crystal & space group & case & method & minimum optical phonon frequency ω_min at the Γ point (imaginary modes negative) [cm-1] \\
\hline
Ga₅N₄ & R3̄m, no. 166 & - & r²SCAN+D3(BJ) & 61.54 \\
gamma′-Ni₃Al & - & biaxial ε_∥ = +1.2%, (110) plane & GGA-PBEsol & 205.3 \\
Ag₂Al₂STe₃ & C2, no. 5 & under an applied pressure of 1.5 GPa & HSE & 30.04 \\
SbNS₂F₆ & C2/m, no. 12 & under an applied pressure of 2 GPa & PET-OMat-S+D3(BJ) (machine-learned potential) & 52.18 \\